Simulation summary

[LDA] MgCdZnTe3 (space group P3m1, no. 156), neutral Cd monovacancy, 24-site supercell, all Δμ = 0 relative to the elemental phases: formation energy = 2.33 eV
[PBEsol] stishovite (SiO2) (space group P42/mnm, no. 136), (001) slab, 4.0 Å thin film: ionization energy = 6.94 eV; vs expt.: SiO2 (amorphous): ionisation energy = 9.4 eV
[MACE-MPA-0+D3(BJ) (machine-learned potential)] HfZrO4 (space group Pmmn): formation energy = -3.66 eV per atom
[r2SCAN] Ta2W2CN3 (space group Cmm2), neutral W-on-Ta antisite, 32-atom cell, from the pure elements: formation energy = 2.00 eV
[PBEsol] CdCu3S4 (space group P3m1), neutral Cu vacancy (site 2 of 3), 32-atom cell: mean outward shift of the defect site's first shell of neighbours = 0.092 Å, largest shift of a host atom = 0.182 Å
[r2SCAN] PbTe (space group P63/mmc, no. 194), (010) slab, 15.5 Å thin film: ionization energy = 4.86 eV; vs expt.: PbTe (Fm-3m): ionisation energy = 5 eV (photoemission threshold)
[HSE06@PBE] ordered Sn0.25Si0.75 (space group Pmn21, no. 31), (100) slab, slab thickness 8.1 Å, H-passivated: ionization energy = 5.01 eV
[rev-vdW-DF2] ordered GeSe0.5S0.5 (space group Pm, no. 6): energy of mixing from GeSe and GeS in the R3m structure = 6.671 meV/atom